{"compound": "Ge₂H₆Pb", "space_group": "C2/m", "method": "r2SCAN meta-GGA", "average distance from the H site to the atoms in its nearest-neighbour shell [Å]": 1.601}